First-principles data

With one-shot HSE06 on r²SCAN+rVV10 orbitals and geometries, we obtain for a freestanding (111)-oriented monoclinic Hf0.5Zr0.5O2 (P21/c) thin film with a thickness of 3 cation layers (Hf and Zr in alternate planes, with 4 × (O replaced by 2 F) on each face per 49 Å² cell) (remark: not checked against measurements; the k-mesh can miss a band edge) an E_vac − E_CBM(bulk) averaged over both faces of 5.22 eV.
Calculations on a t-HfO2 (100) slab in vacuum (P42/nmc, 8 cation layers) (indexed on a 3.6 × 3.6 × 5.2 Å cell, with 1 × (O replaced by 2 F) on each face per 37 Å² cell) with one-shot HSE06 on r²SCAN+rVV10 orbitals and geometries (remark: not checked against measurements; it may have no barrier to the lower form; only metastable; the k-mesh can miss a band edge) yield an electron affinity from the bulk band edge for the surface with the higher vacuum level of 3.64 eV and a bulk-based EA of the surface with the lower E_vac of 3.01 eV.
With r²SCAN+rVV10, we obtain for a freestanding (-101)-oriented monoclinic ZrO2 (P21/c) thin film with a thickness of 8 cation layers (with 3 NH3 taken up on each face per 35 Å² cell) (remark: not checked against measurements; some molecules are loosely bound and turn easily; sensitive to the arrangement of H; the k-mesh can miss a band edge) an electron affinity from the bulk band edge for the surface with the higher vacuum level of 0.72 eV and a bulk-based EA of the surface with the lower E_vac of 0.24 eV.